* [Si(C6H4O2)2(OH)]⁻ in aqueous solution, trigonal bipyramidal, singlet, ligand bound by 4 phenolic O; ligand, in any protonation state: catecholate: B3LYP-D4/C-PCM with no outer waters shortest bond length from Si to the ligand's phenolic O 1.718 Å, longest bond length from Si to the ligand's phenolic O 1.790 Å, Si–O distance to the hydroxido ligand 1.668 Å